| Crystal | Space group | Case | Functional | Net moment [μB/atom] |
|---|---|---|---|---|
| L12 Ni3Fe | Pm-3m | (111) surface, 6.0 Å film | PBEsol | 1.2 |